DFT results

| Compound | Space group | Case | Theory | Result |
|---|---|---|---|---|
| SmLuO2(O2) | Cm | temperature: 300 | r²SCAN | lattice contribution to the thermal conductivity at room temperature, maximized over direction (Boltzmann equation, r2SCAN functional) 14.88 W m⁻¹ K⁻¹; directionally averaged lattice thermal conductivity κ_l at room temperature for a monoisotopic composition (Peierls–Boltzmann equation, r2SCAN) 13.62 W m⁻¹ K⁻¹; four-phonon scattering rate of heat-carrying phonons normalized to their total rate at room temperature (Boltzmann equation, r2SCAN functional) 4.1 %; cutoff MFP giving half of the total lattice thermal conductivity at room temperature by the BTE with the r2SCAN meta-GGA 44.8 nm; r2SCAN phonon thermal conductivity in the a direction at room temperature from Boltzmann transport theory 14.64 W m⁻¹ K⁻¹; BTE-calculated b-direction phonon thermal conductivity κ_ph at room temperature in r2SCAN 13.71 W m⁻¹ K⁻¹ |
| AcZrNbO6 | P-31c | - | PBE0 | static relative permittivity 24.4 |
| BeMoO4 | F-43m | - | HSE | atomic volume 19.5 Å^3/atom |
| ZrNb2C3 | P-3m1 | - | phonons alone in r2SCAN, at 300 K | electron λ_mfp (300 K, r2SCAN) 4.0 nm |